DFT results

rhombohedral Bi [R-3m] by WC (remark: doubtful) -> density of states within about 0.2 eV of the Fermi energy 0.043 states/eV per atom
Sn2SiGe [Imm2], (110) surface, 12.4 Å film, hydrogen-capped by HSE06 -> E_vac − E_VBM 4.97 eV
MgCdSSe [Pmm2], phosphorus incorporated on the sulfur sublattice, site fraction 1/8 by PBEsol -> substitution energy E_sub 2.83 eV
WMoS3Se [R3m], neutral W-on-Se antisite, 24-atom cell by PBE -> M_tot per cell 1.999 μ_B, maximum local spin moment 1.754 μ_B
ZnWO4 [C2/c], sheet, 3 layers by vdW-DF-cx -> E_vac − E_CBM 4.55 eV
Al4N3P [P-43m], neutral hydrogen interstitial, 64 atoms per supercell, pure elements as reference by optB86b-vdW (remark: doubtful: it includes the strain energy of another functional's geometry) -> formation energy E_f 0.13 eV
MoLaKO4 [P4/nmm] by HSE06 -> maximum local spin moment 0.600 μ_B
NiAs [Cm], antimony incorporated on the arsenic sublattice (site 2 of 2), site fraction 1/18 by r2SCAN -> density of states within about 0.4 eV of the Fermi energy 0.475 states/eV per atom
ordered In0.5Ga0.5Se [R3m], phosphorus incorporated on the selenium sublattice (next to 3 In), site fraction 1/14 by PET-MAD-S 1.6+D3(BJ) (machine-learned potential) -> substitution energy E_sub 1.60 eV
NbTiO4 (100) surface [Cmmm], thickness t = 13.2 Å by vdW-DF -> density of states within about 0.2 eV of the Fermi energy 0.469 states/eV per atom
bcc Fe by PBE -> lattice parameter along the a axis 2.843 Å, ρ 8.075 g/cm^3, mean nearest-neighbor separation 2.462 Å, minimum interatomic distance 2.462 Å; vs measured: a = 2.866 Å (bcc, 293 K, high-purity iron), density = 7870 kg/m³ (at STP)
MnFeB8 [P2/m] by r2SCAN -> magnetic moment per atom 0.05 μ_B/atom
ferroelectric NaNO2, carbon incorporated on the nitrogen sublattice, 25% C-doped by r2SCAN (remark: doubtful) -> lattice parameter along the a axis 3.466 Å
GeBi2Sb2Te7 [P3m1], sulfur incorporated on the tellurium sublattice (site 5 of 7), site fraction 1/21 by LDA -> computed largest eigenvalue gap in the neighborhood of the Fermi level 0.217 eV, computed HOMO-LUMO energy gap ΔEHL 0.217 eV
Ta2MgO6 (001) surface [P42/mnm], thickness t = 4.6 Å by PET-MAD-S 1.6 (machine-learned potential) -> surface energy γ 2.86 J m⁻²
Ga2InAlS6 [R3] by HSE06@PBE -> computed largest eigenvalue gap in the neighborhood of the Fermi level 2.127 eV, computed HOMO-LUMO energy gap ΔEHL 2.127 eV
Cu4SrAs2 (10-10) surface [R-3m], thickness t = 6.1 Å by r2SCAN -> density of states within about 0.2 eV of the Fermi energy 0.339 states/eV per atom
lautite (CuAsS), (100) surface, thickness t = 11.3 Å by BLYP -> E_vac − E_VBM 4.14 eV
ordered Ga0.5Al0.5Sb [P3m1] by SevenNet-0+D3(BJ) (machine-learned potential) -> E_form -0.09 eV atom⁻¹
ZrSe3 [P21/m] by PBE+D3(BJ) -> E_form -1.09 eV atom⁻¹
WSeTe [P63mc], neutral tellurium-on-selenium antisite, 24-atom supercell by HSE06@PBE -> computed largest eigenvalue gap in the neighborhood of the Fermi level 1.150 eV, computed HOMO-LUMO energy gap ΔEHL 1.150 eV
Ge5Si [Imm2], neutral silicon-on-germanium antisite (next to 2 Ge and 2 Si), -0.75% biaxial (001) strain, 54-atom supercell, Ge-rich conditions by PBEsol (remark: doubtful) -> formation energy E_f -0.04 eV
Ti3AgCuTeP6O24 [R3] by PBEsol -> computed band-gap energy 0.84 eV
TaScB4 [Pmmm], neutral missing boron atom (site 2 of 2), 24 atoms per supercell, pure elements as reference by optB88-vdW (remark: doubtful: it includes the strain energy of another functional's geometry) -> formation energy E_f 2.97 eV